Computed values

With r2SCAN, we obtain for the (11-20) surface of Mg5Zn (space group No. 187) (film thickness 9.4 Å) a surface energy per unit area of 0.77 J/m2.
With TASK, we obtain for SrN6 (space group No. 70) a computed largest Eg near the Fermi energy of 5.115 eV and a computed HOMO-LUMO energy gap ΔEHL of 5.115 eV.